Calculated properties

## ZrTa3C4 (space group C2/m)
r2SCAN meta-GGA results
lattice parameter a: 10.61 Å
lattice constant b: 3.194 Å
unit cell dimension c: 5.540 Å
lattice angle β of the conventional cell: 100.1 degrees

## S4Se4SnW3 (space group Pm), Cl incorporated on the S sublattice (site 1 of 4), 1 out of 8
r²SCAN+D3(BJ) results
lattice parameter a: 5.985 Å
lattice constant b: 3.322 Å
unit cell dimension c: 12.46 Å
mean distance between the dopant and its 3 nearest neighbours: 2.515 Å
atomic volume change ΔΩ/Ω0: -0.402 %